Calculated properties

## monoclinic hafnium oxide, As_O, O site type: 3 × Hf at mean 2.08 Å, spin polarization 1 μB at q = +2 and 0 μB at q = +1, metastable minimum used for q = +1
HISS results
remark: it has rearranged away from the named sites; one charge is never the lowest (negative U); such values missed their lab check
spectral width of the emission at T = 0 K (e⁻ capture, initial q = +2): 0.52 eV